amorphous SiO2 with 4.1 OH/nm², MoF6 adsorbed on a full inhibitor layer of ethanol (bound by EtOH + OH* → C2H5O* + H2O; 3.4 per nm²), 1.45 nm² periodic slab model
functional: optB88-vdW//r2SCAN+rVV10
remark: not checked against measurements; one patch of a glass that a learned potential made; the slab has a lower form
molecular adsorption energy, E(surface + molecule) − E(surface) − E(molecule): -0.50 eV